DFT results

The reaction HexSH → C6H13S* + H* (by S-H scission, opening one of the surface's Si-O bonds; HexSH = hexanethiol) on amorphous SiO2 with 4.1 OH per 100 Å² of surface (A = 1.45 nm², P = 10 Pa) was studied in transition-state theory on HSE06-D3(BJ)//r2SCAN+rVV10 (remark: r2SCAN+rVV10 missed its lab check on sticking probabilities; a lower path may exist; one patch of a glass that a learned potential made; the saddle covers only part of the step; the slab has a lower form; with estimated vibrations), where its log10 of the rate constant of the reaction from the adsorbed state in s⁻¹ (250 °C) equals -4.5.
The reaction AlEt3 → AlEt2* + Et* (AlEt3 = triethylaluminium) at a full inhibitor layer of aniline (bound by aniline → C6H6N* + ½ H2; 2.0 per nm²), less one molecule per cell, on bare W(110) (1.48 nm² cell, gas at 10 Pa) was studied in transition-state theory on optB88-vdW//r2SCAN+rVV10 (remark: not checked against measurements; an unconfirmed saddle; with estimated vibrations), where its log10 of the rate constant of the reaction from the adsorbed state in s⁻¹ (250 °C) equals 11.6.
The reaction Ru(tmm)(CO)3 → Ru(tmm)(CO)2* + CO (Ru(tmm)(CO)3 = tricarbonyl(trimethylenemethane)ruthenium) at a full inhibitor layer of 1,2,4-triazole (bound by triazole + NH2* → C2H2N3* + NH3; 3.4 per nm²), less one molecule per cell, on NH2/NH-terminated amorphous Si3N4 (4.3 NH2/nm², 4.3 NH/nm²) (A = 1.16 nm², P = 10 Pa) was studied in transition-state theory on HSE06-D3(BJ)//r2SCAN+rVV10 (remark: not checked against measurements; its edge-sharing tetrahedra may be unusually reactive; one patch of a glass that a learned potential made; the slab has a lower form; with estimated vibrations), where its log10 of the rate constant of the reaction from the adsorbed state in s⁻¹ (250 °C) equals -5.8.
The reaction AlMe2(OiPr) → AlMe(OiPr)* + Me* (AlMe2(OiPr) = isopropoxodimethylaluminium) at a full inhibitor layer of acetic acid (bound by AcOH → C2H3O2* + ½ H2; 6.7 per nm²), less one molecule per cell, on bare Cu(111) surface (A = 1.48 nm², P = 10 Pa) was studied in transition-state theory on rev-vdW-DF2//r2SCAN+rVV10 (remark: not checked against measurements; an unconfirmed saddle; the inhibitors move aside, over an unknown barrier; with estimated vibrations), where its log10 of the rate constant of the reaction from the adsorbed state in s⁻¹ (250 °C) equals 2.6.
The reaction O-[C4H12NSi]* + HfCp2Me2 → O-Hf(C5H5)2Me* + [C4H12NSi]Me (HfCp2Me2 = bis(cyclopentadienyl)dimethylhafnium) at a full inhibitor layer of bis(dimethylamino)dimethylsilane (bound by SiMe2(NMe2)2 + H* → SiC4H12N* + C2H7N; 1.7 per nm²), less one molecule per cell, on amorphous HfO2 with 6.7 OH per nm² (1.19 nm² cell, gas at 10 Pa) was studied in transition-state theory on HSE06-D3(BJ)//r2SCAN+rVV10 (remark: not checked against measurements; an unconfirmed saddle; one patch of a glass that a learned potential made; other bonds change too; with estimated vibrations), where its log10 of the rate constant of the reaction from the adsorbed state in s⁻¹ (250 °C) equals -17.6.
Within transition-state theory on rev-vdW-DF2//r2SCAN+rVV10, the reaction O-H* + MoCl5 → O-MoCl4* + HCl at a full inhibitor layer of trimethoxy(propyl)silane (bound by Si(nPr)(OMe)3 + H* → SiC5H13O2* + CH4O; 2.3 per nm²) on m-ZrO2(-111) hydroxylated with 4.5 bridging OH nm⁻² (A = 1.33 nm², P = 10 Pa) (remark: not checked against measurements; a higher saddle may lie on the way; from a constrained structure, not a true saddle; with estimated vibrations) is found to have a log10 of the rate constant of the reaction from the adsorbed state in s⁻¹ (400 °C) of -9.5.
Within transition-state theory on rev-vdW-DF2//r2SCAN+rVV10, the reaction C3H9Si* + H2O → C3H10OSi + H* at a full inhibitor layer of (dimethylamino)trimethylsilane (bound by SiMe3(NMe2) + H* → SiC3H9* + C2H7N; 2.7 per nm²) on amorphous MoO3 with an OH density of 4.1 nm⁻², as a model of native Mo oxide (A = 1.46 nm², P = 10 Pa) (remark: r2SCAN+rVV10 missed its lab check on layers' densities and losses; an approximate top, which may be no true saddle; one patch of a glass that a learned potential made; with estimated vibrations) is found to have a log10 of the rate constant of the reaction from the adsorbed state in s⁻¹ (250 °C) of 0.6.
The reaction ZrCl4 → ZrCl3* + Cl* at a full inhibitor layer of butanethiol (bound by BuSH → C4H9S* + ½ H2; 5.6 per nm²), less one molecule per cell, on clean TiN(100) surface (A = 1.78 nm², P = 10 Pa) was studied in transition-state theory on optB88-vdW//r2SCAN+rVV10 (remark: not checked against measurements; an unconfirmed saddle; its electronic state is in doubt; the inhibitors move aside, over an unknown barrier; the reference layer relaxed to a lower form; with estimated vibrations), where its log10 of the rate constant of the reaction from the adsorbed state in s⁻¹ (250 °C) equals -1.3.
Within transition-state theory on rev-vdW-DF2//r2SCAN+rVV10, the reaction O-H* + Hf(MeCp)2Me(OMe) → O-Hf(MeCp)2(OMe)* + CH4 (Hf(MeCp)2Me(OMe) = methoxo(methyl)bis(methylcyclopentadienyl)hafnium) on amorphous TiO2 with 4.1 OH per 100 Å² of surface (A = 1.46 nm², P = 10 Pa) (remark: this method missed its lab check on sticking probabilities; one patch of a glass that a learned potential made) is found to have a log10 of the rate constant of the reaction from the adsorbed state in s⁻¹ (250 °C) of 10.0.
The reaction HfCp2Cl2 → C10H9Cl2Hf* + H* (by C-H scission; HfCp2Cl2 = dichlorobis(cyclopentadienyl)hafnium) at a full inhibitor layer of acetic acid (bound by AcOH → C2H3O2* + ½ H2; 7.6 per nm²) on bare Ru(0001) surface (A = 1.57 nm², P = 10 Pa) was studied in transition-state theory on optB88-vdW//r2SCAN+rVV10 (remark: not checked against measurements; a surface atom is drawn up, over an unknown barrier; from a constrained structure, not a true saddle; with estimated vibrations), where its log10 of the rate constant of the reaction from the adsorbed state in s⁻¹ (250 °C) equals -41.9.
The reaction MoOCl4 → MoOCl3* + Cl* at a full inhibitor layer of butylphosphonic acid (bound by BuPO3H2 → PC4H10O3* + ½ H2; 5.9 per nm²) on bare Mo(110) (1.54 nm² cell, gas at 10 Pa) was studied in transition-state theory on optB88-vdW//r2SCAN+rVV10 (remark: not checked against measurements; each molecule is taken to wait as the bound ion; from a constrained structure, not a true saddle; the adsorbed precursor is ionized, so this holds only at about one per cell; with estimated vibrations), where its log10 of the rate constant of the reaction from the adsorbed state in s⁻¹ (400 °C) equals -42.3.
The reaction Ru(EtCp)2 → Ru(EtCp)* + EtCp* (Ru(EtCp)2 = bis(ethylcyclopentadienyl)ruthenium) on amorphous WO3 surface bearing 4.1 OH groups per square nanometer, a model of the native oxide on W metal (A = 1.46 nm², P = 10 Pa) was studied in transition-state theory on rev-vdW-DF2//r2SCAN+rVV10 (remark: this method missed its lab check on sticking probabilities; a higher saddle may lie on the way; one patch of a glass that a learned potential made; the saddle covers only part of the step; with estimated vibrations), where its log10 of the rate constant of the reaction from the adsorbed state in s⁻¹ (250 °C) equals -12.7.